Within r2SCAN with HSE06 band edges, the V_N defect in monoclinic Ho₂Si₄CN₆ (space group P2₁/c) (at (0.26, 0.53, 0.78) on a 4e lattice site) (remark: further charges may be stable) is found to have a ZPL of the conduction-band-to-defect transition (initial charge state +3) of 3.23 eV, a reorganization energy for electron capture by the q = +3 defect of 1.27 eV, a mean energy of the phonons coupled to electron capture by a center of charge +3 of 55 meV, a classical barrier for nonradiative electron capture in the +3 charge state of 0.76 eV, a PL band maximum ħω_max for radiative capture of a CBM electron in charge state +3 of 1.96 eV and a FWHM at 300 K of the luminescence from electron capture by a centre of charge +3 of 0.70 eV.